Calculations on the band of the O-C stretch of CH3 bonded to O (the 2nd highest in wavenumber of 3 such; one mode per cell) at the reacting site before the step O-H* + O-Hf(OMe)3* → (O)2Hf(OMe)2* + MeOH (earlier: Hf(OMe)4 monomer binds at O-H and loses OMe as MeOH) on amorphous SiO2 surface with 4.1 OH groups per nm² (lateral cell size 1.5 nm²) with rev-vdW-DF2 (remark: one small patch, and a learned potential made the glass) yield a mean length of the stretching bonds of 1.410 Å.